| crystal | space group | system | theory | remark | result |
|---|---|---|---|---|---|
| BiHO6Se2 | Cc | lead replacing bismuth (Pb_Bi), in the growth that favours it most | r2SCAN+rVV10 with HSE06 band edges | - | formation energy E_f of the defect with charge +1 for a Fermi level at the top of the valence band 0.15 eV |
| rhombohedral LaAlO3 | R-3c | Mg on Al's site | HSE06 | - | (2+/+) charge transition level above the VBM 0.13 eV; (2+/+) charge transition level below the CBM 5.34 eV; (+/0) charge transition level above the VBM 0.21 eV; (+/0) charge transition level below the CBM 5.25 eV; (0/-) charge transition level above the VBM 0.30 eV; (0/-) charge transition level below the CBM 5.17 eV |
| Ti4CoCu | P4/mmm | - | r2SCAN + spin-orbit coupling | - | m_orb(Co) for M ∥ a 0.040 μB |
| Cu4Ga3AlSe8 | P1 | - | GW (G0W0@r2SCAN) | - | theoretical E_gap with SO coupling 1.57 eV |
| Fe3O12Sr4Zn | Im-3m | - | r2SCAN | - | spin-wave stiffness 348 meV Å²; exchange stiffness A 6.3 pJ/m |
| Ag2F2O6Se2Zr | Cmce | niobium replacing zirconium (Nb_Zr), in equilibrium with the phases into which the crystal would decompose | r2SCAN with HSE06 band edges | further charges may be stable | midgap formation energy 1.26 eV |
| Ga5O12Sc3 | Ia-3d | at 300 K | r2SCAN | - | frequency at 50% cumulative lattice thermal conductivity 58 1/cm; frequency at 90% cumulative lattice thermal conductivity 190 1/cm |
| FeMo2Nb3 | Cmmm | - | r2SCAN + spin-orbit coupling | - | m_orb(Fe) for M ∥ a 0.062 μB |
| As4BeMgSn2 | I-4 | magnesium monovacancy (V_Mg) | HSE06 | - | (0/2-) charge transition level above the VBM 0.67 eV; (0/2-) charge transition level below the CBM 0.60 eV |
| Na3PaS6Sn2 | C2/m | - | r2SCAN | - | vib. free energy (200 K) 1 meV/atom |
| Cd8Te7Se | F-43m | Mn on Cd's site, site 16e at 0.13 0.13 0.13, in the growth that favours it most | r2SCAN+rVV10 with HSE06 band edges | - | midgap formation energy 0.35 eV |
| MnI2 | P-3m1 | - | r2SCAN0 | in its own antiferromagnetic order | magnetic moment 0.00 μB/atom |